First-principles data

At the LAK on r²SCAN geometries level, the metal atom (of those within 4 Å) whose 1s level changes most at an O vacancy (charge +2) in a-InGaZnO4 cooled at a rate of 270 × 10¹² K/s (remark: such values missed their lab check; a learned potential made the glass; most sites include a lasting rearrangement of the glass) shows a magnitude of the ⁶⁷Zn quadrupole coupling constant C_Q, averaged over 11 sites where the metal is Zn of 41.1 MHz, a minimum magnitude of the ⁶⁷Zn quadrupolar coupling constant C_Q over 11 sites where that atom is Zn of 15.3 MHz, a max abs(C_Q) of ⁶⁷Zn over 11 sites where the atom is Zn of 60.7 MHz, a standard deviation (1σ) of the magnitude of the ⁶⁷Zn quadrupolar coupling constant C_Q over 11 Zn sites of 13.3 MHz, a size of the quadrupole coupling C_Q of ⁶⁷Zn (mean over the 5 sites where it's bonded to 3 O) of 52.1 MHz and a size of the quadrupole coupling C_Q of ⁶⁷Zn (mean over the 6 sites where it's bonded to 4 O) of 32.0 MHz. At the LAK on r²SCAN geometries level, a metal with a share of the trapped electrons at interstitial H (charge -1; with two electrons trapped on metals) in non-crystalline Ga-Zn oxide of metal composition Ga:Zn = 1:5 (remark: such values missed their lab check; a learned potential made the glass; some sites may ionize in a larger cell; most sites include a lasting rearrangement of the glass; most sites are probably less stable than at charge +1) shows a magnitude of the ⁶⁷Zn quadrupole coupling constant C_Q, averaged over 12 sites where the metal is Zn of 27.5 MHz, a minimum magnitude of the ⁶⁷Zn quadrupolar coupling constant C_Q over 12 sites where that atom is Zn of 16.2 MHz, a max abs(C_Q) of ⁶⁷Zn over 12 sites where the atom is Zn of 40.2 MHz, a standard deviation (1σ) of the magnitude of the ⁶⁷Zn quadrupolar coupling constant C_Q over 12 Zn sites of 9.4 MHz, a size of the quadrupole coupling C_Q of ⁶⁷Zn (mean over the 3 sites where it's bonded to 2 O) of 39.8 MHz and a size of the quadrupole coupling C_Q of ⁶⁷Zn (mean over the 9 sites where it's bonded to 3 O) of 23.3 MHz. At the LAK on r²SCAN geometries level, the metal atom (of those within 4 Å) whose 1s level changes most at an O vacancy (charge +2) in a-In–Ga–Zn–O with cation ratio In:Ga:Zn = 5:1:6 (remark: such values missed their lab check; a learned potential made the glass; some sites include a lasting rearrangement of the glass) shows a magnitude of the ⁶⁷Zn quadrupole coupling constant C_Q, averaged over 8 sites where the metal is Zn of 31.6 MHz, a minimum magnitude of the ⁶⁷Zn quadrupolar coupling constant C_Q over 8 sites where that atom is Zn of 15.8 MHz, a max abs(C_Q) of ⁶⁷Zn over 8 sites where the atom is Zn of 52.8 MHz and a standard deviation (1σ) of the magnitude of the ⁶⁷Zn quadrupolar coupling constant C_Q over 8 Zn sites of 14.5 MHz. According to HSE06 on r²SCAN geometries, the nearest metal to an H on metal at an O vacancy holding one H (charge +1) in a-In–Ga–Zn–O with cation ratio In:Ga:Zn = 1:1:2 (remark: such values missed their lab check; a learned potential made the glass; some sites include a lasting rearrangement of the glass) has a magnitude of the ⁶⁷Zn quadrupole coupling constant C_Q, averaged over 9 sites where the metal is Zn of 25.3 MHz, a minimum magnitude of the ⁶⁷Zn quadrupolar coupling constant C_Q over 9 sites where that atom is Zn of 19.7 MHz, a max abs(C_Q) of ⁶⁷Zn over 9 sites where the atom is Zn of 42.1 MHz, a standard deviation (1σ) of the magnitude of the ⁶⁷Zn quadrupolar coupling constant C_Q over 9 Zn sites of 7.7 MHz, a mean absolute ⁷¹Ga quadrupolar coupling constant C_Q over 5 sites where that atom is Ga of 16.1 MHz and a lowest absolute value of e²qQ/h (C_Q) for ⁷¹Ga among 5 such sites occupied by gallium of 12.8 MHz. According to r2SCAN, the nearest metal to an H on metal at an O vacancy holding one H (charge -1; with two electrons trapped on metals) in a-In–Ga–Zn–O with cation ratio In:Ga:Zn = 1:3:6 (remark: such values missed their lab check; a learned potential made the glass; some sites may ionize in a larger cell; some sites include a lasting rearrangement of the glass; most sites are probably less stable than at charge +1) has a magnitude of the ⁶⁷Zn quadrupole coupling constant C_Q, averaged over 4 sites where the metal is Zn of 16.9 MHz, a minimum magnitude of the ⁶⁷Zn quadrupolar coupling constant C_Q over 4 sites where that atom is Zn of 13.8 MHz, a max abs(C_Q) of ⁶⁷Zn over 4 sites where the atom is Zn of 18.5 MHz and a standard deviation (1σ) of the magnitude of the ⁶⁷Zn quadrupolar coupling constant C_Q over 4 Zn sites of 2.1 MHz. According to r2SCAN, the metal atom (of those within 4 Å) whose 1s level changes most at interstitial H (charge +1) in a-In–Ga–Zn–O with cation ratio In:Ga:Zn = 1:2:1 (remark: such values missed their lab check; a learned potential made the glass; some sites include a lasting rearrangement of the glass) has a magnitude of the ⁶⁷Zn quadrupole coupling constant C_Q, averaged over 5 sites where the metal is Zn of 23.8 MHz, a minimum magnitude of the ⁶⁷Zn quadrupolar coupling constant C_Q over 5 sites where that atom is Zn of 18.2 MHz, a max abs(C_Q) of ⁶⁷Zn over 5 sites where the atom is Zn of 30.1 MHz, a standard deviation (1σ) of the magnitude of the ⁶⁷Zn quadrupolar coupling constant C_Q over 5 Zn sites of 5.2 MHz, a mean absolute ⁷¹Ga quadrupolar coupling constant C_Q over 5 sites where that atom is Ga of 19.1 MHz and a lowest absolute value of e²qQ/h (C_Q) for ⁷¹Ga among 5 such sites occupied by gallium of 11.7 MHz. According to HSE06 on r²SCAN geometries, the nearest metal to an H on metal at an O vacancy holding two H (charge 0) in non-crystalline In-Zn oxide of metal composition In:Zn = 1:2 (remark: such values missed their lab check; a learned potential made the glass) has a magnitude of the ⁶⁷Zn quadrupole coupling constant C_Q, averaged over 4 sites where the metal is Zn of 19.6 MHz, a minimum magnitude of the ⁶⁷Zn quadrupolar coupling constant C_Q over 4 sites where that atom is Zn of 14.8 MHz, a max abs(C_Q) of ⁶⁷Zn over 4 sites where the atom is Zn of 23.7 MHz and a standard deviation (1σ) of the magnitude of the ⁶⁷Zn quadrupolar coupling constant C_Q over 4 Zn sites of 4.4 MHz. According to r2SCAN, a metal with a share of the trapped electrons at interstitial H (charge -1; with two electrons trapped on metals) in amorphous In-Ga-Zn oxide (In:Ga:Zn = 2:2:1) (remark: such values missed their lab check; a learned potential made the glass; some sites may ionize in a larger cell; some sites aren't minima in HSE06; some sites include a lasting rearrangement of the glass; most sites are probably less stable than at charge +1) has a magnitude of the ⁶⁷Zn quadrupole coupling constant C_Q, averaged over 6 sites where the metal is Zn of 23.5 MHz, a minimum magnitude of the ⁶⁷Zn quadrupolar coupling constant C_Q over 6 sites where that atom is Zn of 6.7 MHz, a max abs(C_Q) of ⁶⁷Zn over 6 sites where the atom is Zn of 32.1 MHz, a standard deviation (1σ) of the magnitude of the ⁶⁷Zn quadrupolar coupling constant C_Q over 6 Zn sites of 9.9 MHz, a mean absolute ⁷¹Ga quadrupolar coupling constant C_Q over 10 sites where that atom is Ga of 22.6 MHz and a lowest absolute value of e²qQ/h (C_Q) for ⁷¹Ga among 10 such sites occupied by gallium of 14.9 MHz. According to r2SCAN, the nearest metal to an H on metal at an O vacancy holding one H (charge -1; with two electrons trapped on metals) in a-In–Ga–Zn–O with cation ratio In:Ga:Zn = 3:1:2 (remark: such values missed their lab check; a learned potential made the glass; some sites may ionize in a larger cell; most sites are probably less stable than at charge +1) has a magnitude of the ⁶⁷Zn quadrupole coupling constant C_Q, averaged over 4 sites where the metal is Zn of 18.9 MHz, a minimum magnitude of the ⁶⁷Zn quadrupolar coupling constant C_Q over 4 sites where that atom is Zn of 14.9 MHz, a max abs(C_Q) of ⁶⁷Zn over 4 sites where the atom is Zn of 21.6 MHz and a standard deviation (1σ) of the magnitude of the ⁶⁷Zn quadrupolar coupling constant C_Q over 4 Zn sites of 2.9 MHz. At the HSE06 on r²SCAN geometries level, the nearest metal to an H on metal at an O vacancy holding one H (charge +1) in a-In–Ga–Zn–O with cation ratio In:Ga:Zn = 4:2:3 (remark: such values missed their lab check; a learned potential made the glass; some sites include a lasting rearrangement of the glass) shows a magnitude of the ⁶⁷Zn quadrupole coupling constant C_Q, averaged over 4 sites where the metal is Zn of 21.8 MHz, a minimum magnitude of the ⁶⁷Zn quadrupolar coupling constant C_Q over 4 sites where that atom is Zn of 17.0 MHz, a max abs(C_Q) of ⁶⁷Zn over 4 sites where the atom is Zn of 27.3 MHz, a standard deviation (1σ) of the magnitude of the ⁶⁷Zn quadrupolar coupling constant C_Q over 4 Zn sites of 4.9 MHz, a mean absolute ⁷¹Ga quadrupolar coupling constant C_Q over 7 sites where that atom is Ga of 21.5 MHz and a lowest absolute value of e²qQ/h (C_Q) for ⁷¹Ga among 7 such sites occupied by gallium of 12.0 MHz. According to HSE06 on r²SCAN geometries, a metal with a share of the trapped electrons at interstitial H (charge -1; with two electrons trapped on metals) in amorphous In-Zn oxide (In:Zn = 1:3) (remark: such values missed their lab check; a learned potential made the glass; most sites may ionize in a larger cell; some sites include a lasting rearrangement of the glass; most sites are probably less stable than at charge +1) has a magnitude of the ⁶⁷Zn quadrupole coupling constant C_Q, averaged over 9 sites where the metal is Zn of 20.4 MHz, a minimum magnitude of the ⁶⁷Zn quadrupolar coupling constant C_Q over 9 sites where that atom is Zn of 11.7 MHz, a max abs(C_Q) of ⁶⁷Zn over 9 sites where the atom is Zn of 35.3 MHz and a standard deviation (1σ) of the magnitude of the ⁶⁷Zn quadrupolar coupling constant C_Q over 9 Zn sites of 7.9 MHz.